Calculations on Si on N's site in chalcopyrite BeSiN2 (space group I-42d) with r2SCAN with HSE06 band edges yield a unpaired electrons (charge +3) of 0.00, a unpaired electrons (charge +2) of 1, a unpaired electrons (charge +1) of 2, a unpaired electrons (charge 0) of 1 and a unpaired electrons (charge -1) of 0.00.